- initially bare rutile GeO2(110), after adsorbing 0.9 HBr per nm², 1.07 nm² cell: r2SCAN+rVV10 (remark: from a provisional projection; sensitive to the slab's thickness) ICOHP(H-O), mean for added H bonded to 1 O -8.74 eV, average H–O ICOBI of added H atoms coordinated to 1 O 0.71
- hydroxyl-terminated monoclinic ZrO₂(001) with 7.5 bridging OH/nm², loaded with 3.7 HCl/nm², 1.07 nm² cell: r2SCAN+rVV10 (remark: from a provisional projection) ICOHP(H-O), mean for added H bonded to 1 O -9.17 eV, average H–O ICOBI of added H atoms coordinated to 1 O 0.75
- HCl adsorbed at 2.1 nm⁻² on hydroxylated bixbyite Y₂O₃(111) bearing 3.1 bridge-bonded OH per nm², 1.94 nm² cell: r2SCAN+rVV10 (remark: a rebuilt layer, which a real surface needn't reach; from a provisional projection) ICOHP(H-O), mean for added H bonded to 1 O -9.36 eV, average H–O ICOBI of added H atoms coordinated to 1 O 0.82